## reaction CH3OH* → CH2OH* + H* on Ru(10-15) precovered with 0.6 p-cymene per nm², 1.69 nm² cell, cymene: p-cymene
RPBE//rev-vdW-DF2 results
remark: the search may have missed a lower arrangement of the layer; the clean surface's cell may differ in width
coverage-induced shift of the transition-state energy from its clean-surface value, both relative to the gas phase: 0.16 eV

## α-cristobalite SiO2(101) surface with 4.9 single silanol groups per nm², band of the Si-O stretch of OH bonded to Si (2 modes per cell) at the reacting site before the step Hf-O-H* + InMe3 → Hf-O-InMe2* + CH4 (earlier: HfCl4 binds at O-H and loses Cl as HCl, then H2O replaces the grafted group's Cl with OH, releasing HCl (three times)), lateral cell size 1.6 nm²
r2SCAN+rVV10 results
remark: such values missed their lab check in r2SCAN+rVV10
lowest harmonic frequency in the band: 934 cm-1
highest harmonic frequency in the band: 960 cm-1

## orthorhombic rhodium silicide in Pnma, Na dissolved, Δμi ≤ 0 and vacancy E_f ≥ 0 as the only bounds on the rich limits, no limits from other compounds
PBEsol on r2SCAN geometries results
remark: not checked against measurements
equilibrium Ea for interstitial diffusion from the ground-state site, Rh-rich: 3.88 eV
equilibrium Ea for interstitial diffusion from the ground-state site, Si-rich: 3.71 eV

## amorphous In-Zn oxide (In:Zn = 2:1), O atom (neighbours Zn at 2.05 Å (which has 5 O), In at 2.07 Å (5 O), In at 2.20 Å (5 O), In at 2.38 Å (6 O); 3.78 Å from the defect) at an O vacancy (charge 0; the missing O was bonded to 3 In and 1 Zn; nearest metals Zn at 1.8 Å, In at 1.8 Å, In at 2.5 Å, In at 2.7 Å and Zn at 3.8 Å), 1 eV broadening, energy scale calibrated to ZnO's measured peak
r2SCAN with a full core hole results
remark: such values missed their lab check; a learned potential made the glass
oxygen K-edge XAS onset (0.25 Mb cross-section threshold): 531.09 eV
centroid energy of the O K-edge absorption spectrum between 528 and 548 eV: 538.00 eV
position of the 1st of 2 absorption peaks at the O K edge: 534.7 eV
energy of the 2nd of 2 peaks in the O K-edge XANES: 537.9 eV